Computed values

[SevenNet-l3i5 (machine-learned potential)] ordered Mg₀.₈Cd₀.₂S₀.₈Te₀.₂ (space group I4/m, #87): atomic volume = 20 A^3/atom
[DFT-r2SCAN] NPRu (space group P2₁/c, #14): atomic volume = 12 A^3/atom